At the r²SCAN+rVV10 level, a neutral Ga atom on Al's site in clean AlN(000-1)-2×2 with Al adatoms (1.00 nm² cell) shows a mean length of the Ga atom's bonds to the host (in an adatom's place) of 1.95 Å, a mean distance from Ga in the second atomic layer to its bonded host neighbours of 2.01 Å, a mean length of the Ga atom's bonds to the host (in the fourth atomic layer) of 1.94 Å and a d_avg of the Ga–host bonds with Ga in atomic layer 6 of 1.94 Å.
At the r²SCAN+rVV10 level, the reaction Ga (adatom) + Sb (top layer) → Ga (top layer) + Sb (adatom) (incorporation of an adatom) on clean Si(001)-2×1, with its top layer of Sb (A_cell = 2.36 nm²) shows a mean length of the Ga atom's bonds to the host (as an adatom) of 2.67 Å and a mean length of the Ga atom's bonds to the host (in the top layer) of 2.42 Å.
At the r²SCAN+rVV10 level, a neutral Ga atom on In's site in clean InN(0001)-2×2 with In adatoms (1.30 nm² cell) (remark: its electronic state is in doubt) shows a mean length of the Ga atom's bonds to the host (in an adatom's place) of 2.65 Å, a mean length of the Ga atom's bonds to the host (in the top atomic layer (a threefold site)) of 1.91 Å and an average bond distance ⟨r⟩ to the surrounding host atoms for Ga in the third atomic plane of 1.97 Å.
According to r²SCAN+rVV10, the reaction Ga (adatom) + Si (top layer) → Ga (top layer) + Si (adatom) (incorporation of an adatom) on biaxially strained (−3.0%) clean Si(001)-(2×1) (in-plane supercell area 2.22 nm²) has an avg. Ga-substrate bond distance (adatom) of 2.58 Å and an average Ga–host bond length for Ga in the top layer of 2.36 Å.
According to r²SCAN+rVV10, the reaction Ga (adatom) + Al (top layer) → Ga (top layer) + Al (adatom) (incorporation of an adatom) on clean AlAs (110) facet (in-plane supercell area 1.36 nm²) has an average Ga–host bond length for Ga in the top layer of 2.49 Å.